Calculated properties

Al4 Co1 Ni3 (space group R3) was studied in BLYP, where its volume equals 12.7 Å³ per atom. Within LDA, silver antimony diselenide (AgSbSe2) (space group P3m1) (at 4 GPa) is found to have a volume of 26.1 Å³ per atom. Within PET-OMat-S (machine-learned potential), ordered Ga0.5Al0.5N (space group P3m1) (+0.8% biaxial strain in the (0001) plane) is found to have a volume of 11.3 Å³ per atom. Within rSCAN, Ta1 V1 (space group P-3m1) is found to have a volume of 16.2 Å³ per atom.